DFT results

YTaO4 (space group No. 12); DFT-PBEsol; compression modulus: 158 GPa